DFT results

DFT-LDA gives polar orthorhombic (Pca21) HfO2 with Sr on 3.12% of the cation sites and compensating vacancies on 1.56% of the O sites ((111) film at +2% biaxial strain, one quasi-random Hf31SrO63 cell, single domain, axis 1 the long one and 3 along the polarization as counted from fluorite) (remark: not checked against measurements) a stiffness coefficient C44 of 85 GPa, a stiffness coefficient C55 of 76 GPa and a stiffness coefficient C66 of 112 GPa.

r²SCAN+rVV10 predicts that Pca2₁ Hf0.5Zr0.5O2 with 6.25% Ga on cation sites, compensated by vacancies on 1.56% of O sites (film orientation (001), biaxial strain +2%, alloy model: one Hf15Zr15Ga2O63 SQS, domain state: single, tensor axes: 1 = long axis, 3 = P direction from the fluorite reference) (remark: not checked against measurements) has a stiffness coefficient C44 of 74 GPa, a stiffness coefficient C55 of 47 GPa and a stiffness coefficient C66 of 83 GPa.